Computed values

Within LDA on r2SCAN+rVV10 geometries, a shorted capacitor of polar (Pca21) Hf0.5Zr0.5O2 (001) between Mo(110) electrodes (8 cation planes thick, ordered alloy, bcc Mo strained to fit the film, abrupt single-domain model, polarization counted from cubic fluorite, with Ta in place of the metal of the electrode's first plane at its top interface, polarized toward the top interface) (remark: not checked against measurements) is found to have an internal electric field along the film normal (positive along the polarization) of -1.7 MV/cm.

a w-Al0.67Sc0.33N(0001) capacitor (Mo(110) electrodes, shorted, V = 0) (8 cation planes thick, ordered alloy with zigzag chains of the rarer cation, bcc Mo strained to fit the film, abrupt single-domain model, with 1/3 H added for each outermost cation at its top interface, polarized toward the top interface) was studied in RPBE on r2SCAN+rVV10 geometries (remark: not checked against measurements), where its internal electric field along the film normal (positive along the polarization) equals 1.7 MV/cm.